Computed values

We ran r²SCAN on BaSr3Zn8 (#156) and found that its (ρλ)_max (worst transport axis) is 22.6 ×10⁻¹⁶ Ω m². We ran r²SCAN+rVV10 on Y6Ge2SiTe3 (#12) and found that its (ρλ)_max (worst transport axis) is 100 ×10⁻¹⁶ Ω m². We ran r²SCAN on Pd12Cu6Ga (#148) and found that its (ρλ)_max (worst transport axis) is 22.0 ×10⁻¹⁶ Ω m². We ran r²SCAN on TaV6Mo2 (#12) and found that its (ρλ)_max (worst transport axis) is 10.8 ×10⁻¹⁶ Ω m² and its current spin polarisation P is 8 %. We ran r²SCAN on NiAuGa (#12) and found that its (ρλ)_max (worst transport axis) is 17.1 ×10⁻¹⁶ Ω m². We ran r²SCAN on NbNi6Zn5 (#10) and found that its (ρλ)_max (worst transport axis) is 27.5 ×10⁻¹⁶ Ω m². When Ca3Mg2Sn4 (#12) is calculated with r²SCAN, the (ρλ)_max (worst transport axis) is 104 ×10⁻¹⁶ Ω m². When Hf5Ga3S (#193) is calculated with r²SCAN, the (ρλ)_max (worst transport axis) is 28.3 ×10⁻¹⁶ Ω m². We ran r²SCAN on FeCo4Ga (C2/m) and found that its (ρλ)_max (worst transport axis) is 12.7 ×10⁻¹⁶ Ω m² and its current spin polarisation P is 81 %. We ran r²SCAN on Sc4CoPt3 (#47) and found that its (ρλ)_max (worst transport axis) is 68.7 ×10⁻¹⁶ Ω m². When YMnGe3 (#194) is calculated with r²SCAN, the (ρλ)_max (worst transport axis) is 25.5 ×10⁻¹⁶ Ω m² and the current spin polarisation P is 28 %. When Pd4AlSi (Pnma) is calculated with r²SCAN, the (ρλ)_max (worst transport axis) is 23.3 ×10⁻¹⁶ Ω m².